When Hg2CdZnS4 (I-4) is calculated with the study of doping limits (r²SCAN+rVV10, against HSE06's band edges), the EF − EV at the p-type doping limit is -0.01 eV and the n-type doping limit (E_CBM − EF) is -0.41 eV. When Ag3 Mg2 O6 Ta1 (C2/m, #12) is calculated with the study of doping limits (r²SCAN, against HSE06's band edges), the EF − EV at the p-type doping limit is 0.27 eV and the n-type doping limit (E_CBM − EF) is 0.79 eV. We ran the study of doping limits (r²SCAN, against HSE06's band edges) on K1 La1 Se2 (R-3m, #166) and found that its EF − EV at the p-type doping limit is 0.54 eV, its n-type doping limit (E_CBM − EF) is -0.28 eV and its larger of the n-type and p-type doping limits is 0.54 eV. When MgHgO2 (R-3m) is calculated with the study of doping limits (r²SCAN, against HSE06's band edges), the EF − EV at the p-type doping limit is -0.07 eV and the n-type doping limit (E_CBM − EF) is -0.50 eV. We ran the study of doping limits (r²SCAN, against HSE06's band edges) on Br1 Ca2 H3 (P-3m1, #164) and found that its EF − EV at the p-type doping limit is 1.12 eV, its n-type doping limit (E_CBM − EF) is 0.46 eV and its doping limit (lesser of n-type and p-type) is 0.46 eV. When thoreaulite (SnTa2O6) is calculated with the study of doping limits (r²SCAN, against HSE06's band edges), the EF − EV at the p-type doping limit is 0.73 eV and the n-type doping limit (E_CBM − EF) is 0.85 eV. We ran the study of doping limits (r²SCAN+rVV10, against HSE06's band edges) on spinel Y2CdSe4 (Fd-3m) and found that its EF − EV at the p-type doping limit is 0.23 eV and its n-type doping limit (E_CBM − EF) is -0.81 eV. We ran the study of doping limits (r²SCAN+rVV10, against HSE06's band edges) on Sc2 Se4 Sr1 (Pnma, #62) and found that its EF − EV at the p-type doping limit is -0.73 eV and its n-type doping limit (E_CBM − EF) is -0.46 eV. We ran the study of doping limits (r²SCAN+rVV10, against HSE06's band edges) on Cs2CaSnCl6 (Fm-3m) and found that its EF − EV at the p-type doping limit is 1.07 eV. When Sn4 Sr3 Te7 (R3, #146) is calculated with the study of doping limits (r²SCAN+rVV10, against HSE06's band edges), the EF − EV at the p-type doping limit is -0.13 eV and the n-type doping limit (E_CBM − EF) is 0.80 eV. We ran the study of doping limits (r²SCAN+rVV10, against HSE06's band edges) on chalcopyrite-type CuPN2 and found that its EF − EV at the p-type doping limit is -1.28 eV and its n-type doping limit (E_CBM − EF) is 2.21 eV. When Rb2PdBr4 (P4/mmm) is calculated with the study of doping limits (r²SCAN+rVV10, against HSE06's band edges), the EF − EV at the p-type doping limit is 1.10 eV, the n-type doping limit (E_CBM − EF) is 0.31 eV and the doping limit (lesser of n-type and p-type) is 0.31 eV.